Calculated properties

orthorhombic AgIn [Pmma, #51] / GGA-PBEsol / mean atomic volume 19.7 Å³ per atom
monoclinic SrCa5P3At3 [Cm, #8], at 3 GPa / GGA-PBEsol / mean atomic volume 28.3 Å³ per atom